Calculated properties

According to a mean-field microkinetic model on RPBE//rev-vdW-DF2 (worse than guessing on published processes), thermal ALD of Rh on Rh(111) using Rh(Me-amd)(CO)2 and HCHO (doses: 10 Pa for 2 s then 100 Pa for 10 s, with 5 s purges, Me-amd: N,N'-dimethylacetamidinate) (remark: this model missed its lab check; the model has no sink for the precursor's carbon, so any that stays limits growth; self-limited growth, with solid C favoured; not yet steady; growth that counts as self-limited may still rise with the dose) has a net growth per cycle (GPC) of Rh at 200 °C of 0.25 atoms/nm² and a net growth per cycle (GPC) of Rh at 300 °C of 1.8 atoms/nm².